Calculated properties

Compound, Symmetry, Method, Result
NaTlSn2F6, "R3, #146", r2SCAN+rVV10, hole mass (in the ab plane) 2.8 m_e; hole mass (along c) 1.7 m_e
PtSiP, "P21, #4", r2SCAN, hole mass (along b) 0.21 m_e; hole mass (along [10−1]) 0.29 m_e; hole mass (at 3° from [101]) 1.1 m_e
Gd2Zr2O7, "C2/m, #12", r2SCAN, hole mass (at 8° from [10−1]) 1.3 m_e; hole mass (along b) 3.4 m_e; hole mass (at 5° from [101]) 10 m_e
Rb2Na2PuSe4, C2/m, r2SCAN+rVV10, hole mass (at 5° from a) 3.0 m_e; hole mass (along b) 5.1 m_e; hole mass (at 5° from the normal to the ab plane) 34 m_e
Ba2MgPuS5, Cmc21, r2SCAN+rVV10, hole mass (along b) 1.1 m_e; hole mass (along a) 5.7 m_e; hole mass (along c) 5.8 m_e
MnAlF5, "Cmcm, #63", r2SCAN+U, hole mass (along b) 12 m_e
RbTiCl4, "C2/c, #15", r2SCAN+U+rVV10, hole mass (at 7° from c) 1.7 m_e; hole mass (along b) 9.4 m_e; hole mass (at 7° from the normal to the bc plane) 10 m_e
Ba3B2S6, "C2/m, #12", r2SCAN+rVV10, hole mass (along a) 0.42 m_e; hole mass (along b) 0.56 m_e
Ba2SI2, "R-3m, #166", r2SCAN+rVV10, hole mass (in the ab plane) 1.7 m_e; hole mass (along c) 0.71 m_e
KCaCoCl5, "C2/c, #15", r2SCAN+U+rVV10, hole mass (at 16° from the normal to the ab plane) 8.1 m_e; hole mass (at 16° from a) 10 m_e
Ba2Zr7O16, "R-3, #148", r2SCAN, hole mass (in the ab plane) 2.3 m_e; hole mass (along c) 30 m_e
Rb3CdPu2O9, "Cm, #8", r2SCAN, hole mass (along b) 6.5 m_e
GaNpSn2Br8, "P2/m, #10", r2SCAN+rVV10, hole mass (along [101]) 3.0 m_e
Cs2MnNp2S6, "C2/m, #12", r2SCAN+rVV10, hole mass (along b) 17 m_e; hole mass (along [101]) 18 m_e; hole mass (at 14° from [10−1]) 35 m_e
C17H18O2, "P21, #4", r2SCAN+rVV10, hole mass (along b) 40 m_e; hole mass (at 4° from a) 49 m_e
NaAgSn2Cl6, "R3, #146", r2SCAN+rVV10, hole mass (in the ab plane) 3.1 m_e; hole mass (along c) 4.5 m_e
tremolite Ca2Mg5Si8O22(OH)2, -, r2SCAN, hole mass (at 28° from the normal to the ab plane) 2.0 m_e; hole mass (at 3° from [10−1]) 12 m_e
LiGaBr3, "P21/m, #11", r2SCAN+rVV10, hole mass (at 11° from c) 1.7 m_e; hole mass (along b) 7.2 m_e; hole mass (at 11° from the normal to the bc plane) 7.6 m_e
KNa2P, "Pmmn, #59", r2SCAN+rVV10, hole mass (along a) 0.66 m_e; hole mass (along b) 3.0 m_e; hole mass (along c) 6.4 m_e
K2Zr(NH2)6, "R-3c, #167", r2SCAN, hole mass (in the ab plane) 3.7 m_e; hole mass (along c) 1.1 m_e
Cr(NH3)4(OH)Cl2·2H2O, P-1, r2SCAN+U+rVV10, hole mass (at 3° from b) 10 m_e
Sr2IrTaO6, "C2/m, #12", r2SCAN, hole mass (along c) 1.7 m_e; hole mass (along b) 1.8 m_e; hole mass (normal to the bc plane) 4.8 m_e
Ca6Te5Se, "C2/m, #12", r2SCAN+rVV10, hole mass (at 3° from [101]) 0.60 m_e; hole mass (across that direction) 0.64 m_e
Rb3Y2SbTe6, "C2/m, #12", r2SCAN+rVV10, hole mass (along b) 0.82 m_e; hole mass (along a) 0.83 m_e; hole mass (normal to the ab plane) 14 m_e